First-principles data

Task: estimate the GGA-PBEsol result for P-doped wurtzite Al0.75Sc0.25N (8.33% anion substitution) (zero stress, single Al36Sc12P4N44 SQS, lowest-energy unconstrained switching path found, 48 f.u. reversed) (remark: not checked against measurements).
Answer: switching barrier 67.5 meV per formula unit

Task: estimate the GGA-PBEsol result for 6.25 cat% La-doped polar orthorhombic ZrO2 (Pca21) with charge-compensating vacancies on 1.56% of the oxygen sites and dopants sequentially filling neighboring cation layers perpendicular to the c axis (zero stress, Zr30La2O63 supercell, homogeneous switching via Pbcm with O atoms crossing the cation planes) (remark: not checked against measurements).
Answer: switching barrier 113.9 meV per formula unit, energy of the reversed state relative to the start, with the dopants left in place 0.0 meV per formula unit and spontaneous polarization (half the charge switched along c) 61.7 μC/cm²

Task: estimate the r2SCAN+rVV10 result for w-Al0.67Sc0.33N:(Ti,C) with Ti substituting 2.08% of cations and C substituting 2.08% of anions (zero stress, single Al31Sc16TiCN47 SQS, lowest-energy unconstrained switching path found, 48 f.u. reversed) (remark: not checked against measurements).
Answer: switching barrier 60.1 meV per formula unit

Task: estimate the r²SCAN result for Pca2₁ Hf0.5Zr0.5O2 with 6.25% Fe on cation sites, compensated by vacancies on 1.56% of O sites (cell relaxed to zero stress, single Hf15Zr15Fe2O63 SQS, all units switched together via the tetragonal structure) (remark: not checked against measurements; the tetragonal structure is distorted).
Answer: switching barrier 45.2 meV per formula unit, energy of the reversed state relative to the start, with the dopants left in place 8.5 meV per formula unit and spontaneous polarization (half the charge switched along c) 47.2 μC/cm²

Task: estimate the GGA-PBEsol result for AlN (wurtzite), B content 20.8% of cation sites (unstressed, one Al38B10N48 SQS, uniform polarity inversion across the flat-layer hexagonal state) (remark: not checked against measurements).
Answer: switching barrier 301.4 meV per formula unit and energy of the reversed state relative to the start, with the dopants left in place 0.4 meV per formula unit

Task: estimate the r²SCAN result for wurtzite AlN with B on 4.17% of the cation sites ((0001) film at -1% biaxial strain, one quasi-random Al46B2N48 cell, lowest unconstrained path found for polarization reversal in 48 formula units) (remark: not checked against measurements).
Answer: switching barrier 87.6 meV per formula unit

Q: What does HSE06 on r2SCAN+rVV10 geometries give for polar orthorhombic (Pca21) HfO2 with Sr on 3.12% of the cation sites and compensating vacancies on 1.56% of the O sites ((111) film at -2% biaxial strain, one quasi-random Hf31SrO63 cell, uniform polarization reversal with oxygen crossing the cation planes, through Pbcm) (remark: not checked against measurements)?
A: The switching barrier is 165.9 meV per formula unit.

Task: estimate the HSE06 on r2SCAN+rVV10 geometries result for Pca2₁ ZrO2 with 6.25% Al on cation sites, compensated by vacancies on 1.56% of O sites (σ = 0, Zr30Al2O63 SQS (one configuration), homogeneous P reversal through Pbcm, O anions traversing the metal planes) (remark: not checked against measurements).
Answer: switching barrier 158.0 meV per formula unit

Q: What does r²SCAN give for Mg-substituted wurtzite Al0.75Sc0.25N, 6.25% on cation sites, with 2.08% of N sites vacant to compensate (unstressed, one Al33Sc12Mg3N47 SQS, uniform polarity inversion across the flat-layer hexagonal state) (remark: not checked against measurements)?
A: The switching barrier is 99.3 meV per formula unit and the energy of the reversed state relative to the start, with the dopants left in place is 9.5 meV per formula unit.

Q: What does GGA-PBEsol give for Si-doped polar orthorhombic (Pca2_1) ZrO2 with Si on 6.25% of cation sites, the dopants filling adjacent cation planes normal to the polar phase's c axis in turn (σ = 0, Zr30Si2O64 cell, lowest unconstrained +P → −P path found for 32 f.u.) (remark: not checked against measurements; the path passes a structure below both polar states)?
A: The switching barrier is 2.6 meV per formula unit.

Q: What does r2SCAN+rVV10 give for HfO2:(V,N) in the polar Pca2₁ phase, 3.12% cation-site V and 1.56% anion-site N (zero stress, single Hf31VO63N SQS, lowest-energy unconstrained switching path found, 32 f.u. reversed) (remark: not checked against measurements)?
A: The switching barrier is 60.2 meV per formula unit.

Q: What does HSE06 on r2SCAN+rVV10 geometries give for Pca2₁ Hf0.5Zr0.5O2 with 3.12% Ca on cation sites, compensated by vacancies on 1.56% of O sites ((111) film, -1% biaxial strain, one Zr16Hf15CaO63 SQS, lowest-barrier unconstrained switching path found, 32 f.u.) (remark: not checked against measurements)?
A: The switching barrier is 41.0 meV per formula unit.

Q: What does r²SCAN give for polar orthorhombic ZrO2 with Ge substituting for 6.25% of the cations ((111) film, +1% biaxial strain, one Zr30Ge2O64 SQS, lowest-barrier unconstrained switching path found, 32 f.u.) (remark: not checked against measurements; the path passes a structure below both polar states)?
A: The switching barrier is 3.6 meV per formula unit.

Task: estimate the HSE06 on r2SCAN+rVV10 geometries result for polar orthorhombic (Pca21) HfO2 with Gd on 3.12% of the cation sites, Sc on 3.12% of the cation sites and compensating vacancies on 1.56% of the O sites (stress-free, one quasi-random Hf30GdScO63 cell, uniform polarization reversal through the tetragonal structure) (remark: not checked against measurements).
Answer: switching barrier 62.9 meV per formula unit

Task: estimate the r²SCAN result for Pca2₁ HfO2 with 6.25% Al on cation sites, compensated by vacancies on 1.56% of O sites ((111) film, -2% biaxial strain, Hf30Al2O63 SQS cell, homogeneous polarization switching with polar and spacer layers interchanged) (remark: not checked against measurements; the polar phase is strongly distorted; the saddle didn't fully converge).
Answer: switching barrier 22.6 meV per formula unit

Q: What does r2SCAN+rVV10 give for Ce-doped polar orthorhombic (Pca2_1) ZrO2 with Ce on 12.5% of cation sites, the dopants filling adjacent cation planes normal to the polar phase's c axis in turn (σ = 0, Zr28Ce4O64 cell, lowest unconstrained +P → −P path found for 32 f.u.) (remark: not checked against measurements; its saddle is one of uniform reversal)?
A: The switching barrier is 16.2 meV per formula unit.

Q: What does DFT-LDA give for polar orthorhombic (Pca21) ZrO2 with Ba on 3.12% of the cation sites and compensating vacancies on 1.56% of the O sites ((001) film at +2% biaxial strain, one quasi-random Zr31BaO63 cell, uniform polarization reversal through the tetragonal structure) (remark: not checked against measurements; the tetragonal structure is no minimum here, so the path may pass by others)?
A: The switching barrier is 42.5 meV per formula unit, the energy of the reversed state relative to the start, with the dopants left in place is 34.7 meV per formula unit and the spontaneous polarization (half the charge switched along c) is 44.5 μC/cm².

Q: What does r2SCAN+rVV10 give for ZnO (wurtzite), Cd content 50% of cation sites (unstressed, one Zn24Cd24O48 SQS, uniform polarity inversion across the flat-layer hexagonal state) (remark: not checked against measurements)?
A: The switching barrier is 56.1 meV per formula unit, the energy of the reversed state relative to the start, with the dopants left in place is 0.5 meV per formula unit and the spontaneous polarization (half the charge switched along c) is 72.5 μC/cm².

Q: What does HSE06 on r2SCAN+rVV10 geometries give for polar orthorhombic ZrO2 with Ce substituting for 6.25% of the cations ((111) film, -1% biaxial strain, one Zr30Ce2O64 SQS, lowest-barrier unconstrained switching path found, 32 f.u.) (remark: not checked against measurements)?
A: The switching barrier is 26.3 meV per formula unit.

Q: What does HSE06 on r2SCAN+rVV10 geometries give for polar orthorhombic (Pca21) ZrO2 ((111) film at +3% biaxial strain, uniform polarization reversal through the tetragonal structure) (remark: not checked against measurements; the tetragonal structure is no minimum here, so the path may pass by others)?
A: The switching barrier is 12.8 meV per formula unit.

Task: estimate the r2SCAN+rVV10 result for Zn-substituted wurtzite Al0.67Sc0.33N, 18.8% on cation sites, with 6.25% of N sites vacant to compensate (zero stress, single Al23Sc16Zn9N45 SQS, lowest-energy unconstrained switching path found, 48 f.u. reversed) (remark: not checked against measurements).
Answer: switching barrier 27.0 meV per formula unit

Task: estimate the HSE06 on r2SCAN+rVV10 geometries result for cation-codoped polar orthorhombic Hf0.5Zr0.5O2 containing Ca (6.25% of cation sites) and Nb (12.5% of cation sites) (zero stress, single Hf13Zr13Nb4Ca2O64 SQS, lowest-energy unconstrained switching path found, 32 f.u. reversed) (remark: not checked against measurements).
Answer: switching barrier 31.1 meV per formula unit

Task: estimate the HSE06 on r2SCAN+rVV10 geometries result for wurtzite Al0.67Sc0.33N with Ge on 6.25% of the cation sites and compensating vacancies on 2.08% of the cation sites (stress-free, one quasi-random Al28Sc16Ge3N48 cell, uniform polarization reversal through the layered hexagonal structure) (remark: not checked against measurements).
Answer: switching barrier 102.3 meV per formula unit

Q: What does r²SCAN give for polar orthorhombic (Pca21) Hf0.5Zr0.5O2 with Cd on 9.38% of the cation sites and compensating vacancies on 4.69% of the O sites (stress-free, one quasi-random Zr15Hf14Cd3O61 cell, uniform polarization reversal with oxygen crossing the cation planes, through Pbcm) (remark: not checked against measurements; the polar phase is strongly distorted; a more distorted form of the stress-free polar phase is lower)?
A: The switching barrier is 189.4 meV per formula unit, the energy of the reversed state relative to the start, with the dopants left in place is 50.9 meV per formula unit and the spontaneous polarization (half the charge switched along c) is 72.4 μC/cm².

Q: What does r2SCAN+rVV10 give for cation-codoped polar orthorhombic HfO2 containing Al (12.5% of cation sites) and Nb (12.5% of cation sites) (zero stress, single Hf24Al4Nb4O64 SQS, lowest-energy unconstrained switching path found, 32 f.u. reversed) (remark: not checked against measurements; the path passes a structure below both polar states; the saddle is unconfirmed)?
A: The switching barrier is 14.0 meV per formula unit.

Q: What does HSE06 on r2SCAN+rVV10 geometries give for wurtzite-type GaN with zinc substituted on 12.5% and titanium on 12.5% of the cation sites (unstressed, one Ga36Zn6Ti6N48 SQS, uniform polarity inversion across the flat-layer hexagonal state) (remark: not checked against measurements)?
A: The switching barrier is 335.9 meV per formula unit.

Task: estimate the DFT-LDA result for polar orthorhombic HfO2 with Ti substituting for 6.25% of the cations ((111) epitaxial film, biaxial strain of +3%, alloy modelled by one Hf30Ti2O64 SQS, spatially uniform switching via a tetragonal structure) (remark: not checked against measurements).
Answer: switching barrier 43.0 meV per formula unit, energy of the reversed state relative to the start, with the dopants left in place 7.3 meV per formula unit and spontaneous polarization (half the charge switched along c) 47.0 μC/cm²

Task: estimate the GGA-PBEsol result for polar orthorhombic (space group No. 29) HfO2 with Si on 6.25% of cation sites and uncompensated V_O on 1.56% of the O sublattice (σ = 0, Hf30Si2O63 SQS (one configuration), homogeneous P reversal through Pbcm, O anions traversing the metal planes) (remark: not checked against measurements).
Answer: switching barrier 189.6 meV per formula unit, energy of the reversed state relative to the start, with the dopants left in place 12.7 meV per formula unit and spontaneous polarization (half the charge switched along c) 78.8 μC/cm²

Task: estimate the GGA-PBEsol result for polar orthorhombic HfO2 with Si substituting for 6.25% of the cations ((001) thin film, in-plane biaxial strain -2%, one Hf30Si2O64 quasirandom supercell, homogeneous ferroelectric switching along the Pbcm path in which O²⁻ penetrates the cation planes) (remark: not checked against measurements).
Answer: switching barrier 153.9 meV per formula unit, energy of the reversed state relative to the start, with the dopants left in place 0.4 meV per formula unit and spontaneous polarization (half the charge switched along c) 76.2 μC/cm²

Q: What does r2SCAN+rVV10 give for polar orthorhombic Hf0.5Zr0.5O2 with Ce substituting for 6.25% of the cations ((001) film, +2% biaxial strain, one Hf15Zr15Ce2O64 SQS, lowest-barrier unconstrained switching path found, 32 f.u.) (remark: not checked against measurements; the path passes a structure below both polar states; its saddle is one of uniform reversal)?
A: The switching barrier is 16.6 meV per formula unit.

Q: What does r²SCAN give for ZrO2:(Gd,F) in the polar Pca2₁ phase, 6.25% cation-site Gd and 3.12% anion-site F (σ = 0, Zr30Gd2O62F2 SQS (one configuration), homogeneous P reversal through Pbcm, O anions traversing the metal planes) (remark: not checked against measurements)?
A: The switching barrier is 146.5 meV per formula unit, the energy of the reversed state relative to the start, with the dopants left in place is 5.5 meV per formula unit and the spontaneous polarization (half the charge switched along c) is 67.0 μC/cm².

Q: What does HSE06 on r2SCAN+rVV10 geometries give for cation-codoped polar orthorhombic Hf0.5Zr0.5O2 containing Lu (12.5% of cation sites) and Ta (12.5% of cation sites) (zero stress, single Hf12Zr12Lu4Ta4O64 SQS, lowest-energy unconstrained switching path found, 32 f.u. reversed) (remark: not checked against measurements)?
A: The switching barrier is 33.3 meV per formula unit.